Calculated properties

r2SCAN predicts that MgAg5In2 [I4/mmm] has a mean Bader atomic volume of magnesium of 6.4 Å^3, a mean Bader atomic volume of silver of 20.4 Å^3 and a mean Bader atomic volume of indium of 20.4 Å^3.
r²SCAN+rVV10 predicts that SrAg2(CO3)2 [P-3] has a mean Bader atomic volume of silver of 20.3 Å^3, a mean Bader atomic volume of strontium of 16.5 Å^3, a mean Bader atomic volume of carbon of 2.8 Å^3 and a mean Bader atomic volume of oxygen of 14.7 Å^3.